Calculated properties

Compound	Space group	System	Method	Surface energy per unit area [J/m²]
cubic CuIrNi6	Fm-3m	(1 1 0) face	r2SCAN	2.47
hexagonal SnPt2Y	P6_3/mmc	(10-13) face	r2SCAN	1.30
tetragonal Co4Fe4Ti	I4/mmm	(4 1 1) face	r2SCAN	2.67
triclinic IrTi8Al15O40	P1	(1 1 0) face	r2SCAN	1.32